Computed values

compound & space group & case & functional & remark & result & measured \\
\hline
KAlH4 & Pnma & - & DFT-r2SCAN & - & calculated density 1.28 g/cm^3; cohesive energy of the solid 2.57 eV atom⁻¹ & density = 1.24 g/cm³ \\
O4 Ti1 V1 & Amm2 & - & r2SCAN+U & - & calculated density 4.41 g/cm^3; energy above the convex hull of competing phases 20 meV/atom & - \\
Co1 Cu1 F3 & Pmma & - & r2SCAN+U & - & calculated density 4.57 g/cm^3; energy above the convex hull of competing phases 166 meV/atom & - \\
ScGe & I41/amd & no spin & DFT-r2SCAN & - & formation energy -0.77 eV atom⁻¹ & - \\
F4 Hg1 Zn1 & I4_1/a & - & derived from G0W0 from HSE06 & - & G0W0 correction to the HSE06 band gap 1.79 eV & - \\
Er1 Hf1 Si2 Zn1 & Pmmn & - & DFT-r2SCAN & 4f levels left out & theoretical band gap 0.00 eV & - \\
C3 Cr2 O9 & P-3c1 & - & r2SCAN+U+rVV10 & - & calculated density 3.46 g/cm^3 & - \\
YBiO & P-1 & - & r2SCAN+rVV10 & - & calculated density 7.97 g/cm^3; energy above the convex hull of competing phases 40 meV/atom; cohesive energy of the solid 5.70 eV atom⁻¹; DOS at the Fermi level 0.19 per eV per atom & - \\
Nb6Mn6BeGe5 & P-62m & - & r2SCAN+rVV10 & the magnetic order is undecided & magnetic moment 0.00 μ_B/atom & - \\
Ag3 Bi2 Sn5 & P3m1 & - & r2SCAN+rVV10 & - & calculated density 7.63 g/cm^3; energy above the convex hull of competing phases 25 meV/atom; cohesive energy of the solid 3.17 eV atom⁻¹; DOS at the Fermi level 0.16 per eV per atom & - \\
Cr1 Ta1 Ti1 & P3m1 & - & DFT-r2SCAN & - & largest local moment 2.45 μB; saturation magnetization 0.00 T; absolute DOS spin polarization at EF 0.00 %; energy by which FM order is favored over the best competing order -111 meV per magnetic atom & - \\
Ag2 Ge1 S3 & Cmc2_1 & - & DFT-r2SCAN & - & formation energy -0.30 eV atom⁻¹ & formation enthalpy = -0.342 eV/atom (298 K, EMF) \\